Computed values

Formula & System & Method & Remark & Stable charge from the valence band maximum to the conduction band minimum of InP [e] \\
\hline
In dangling bond (backed by two P and one O) with added H near the interface of Al2O3 on In-terminated InP(001) & 0.4 Å below interface 1 on the InP side, top Al$_{2}$O$_{3}$/cation-terminated InP(001) interface & r2SCAN meta-GGA & one site in one model; shallow levels aren't counted; a lower structure may be missing & 0.00 \\